Calculated properties

compound; case; functional; remark; result
the reaction Ir(EtCp)(chd)* → Ir(chd)* + (EtCp)* on Ir(211) precovered with 7.7 O per nm²; 1.82 nm² cell, chd: 1,3-cyclohexadiene; RPBE//rev-vdW-DF2; the barrier may be too high, as the path starts above the reactants' lowest state; "energy of the transition state relative to the gas-phase reactant 2.50 eV; energy of the transition state less that on the clean surface, both relative to the gas 4.32 eV"
the reaction HCOOH* → COOH* + H* on Rh(111) precovered with 1.9 acac per nm²; 1.57 nm² cell, acac: acetylacetonate; RPBE//rev-vdW-DF2; any barrier to entering the layer is left out; energy of the transition state relative to the gas-phase reactant 0.78 eV
elementary step CH3CH2I* → C2H5* + I* on (CH3)3CN-covered Mo(110) with 2.9 preadsorbed (CH3)3CN per nm²; slab cell with a surface area of 1.75 nm²; rev-vdW-DF2; "this method missed its lab check on clean surfaces' barriers; any barrier to entering the layer is left out"; energy of the transition state relative to the gas-phase reactant -0.67 eV
reaction Ru(CH2CHCHCH2)(PhEt)* → Ru(CH2CHCCH2)(PhEt)* + H* on Ru(10-15) precovered with 11.8 H per nm²; 1.69 nm² cell, PhEt: ethylbenzene; optB88-vdW//rev-vdW-DF2; the same calculation in rev-vdW-DF2 missed its lab check on clean surfaces' barriers; energy of the transition state relative to the gas-phase reactant -1.95 eV